First-principles data

crystal  case  method  remark  energy required to form the defect in charge state 0 [eV]
one added water molecule (whole or as two hydroxyls) in amorphous InGaZnO4 (cooled at 270 K/ps)  at a site beside a void where it rests at charge 0 as two hydroxyls, with O bonded to Zn at 2.00 Å, Zn at 2.06 Å, Ga at 2.11 Å, and O bonded to Zn at 2.06 Å, In at 2.11 Å, Fermi level at the conduction band minimum, against water vapour  HSE06  a learned potential made the glass; not checked against measurements, and a related check on crystals missed; without dispersion; one site in one model  -1.12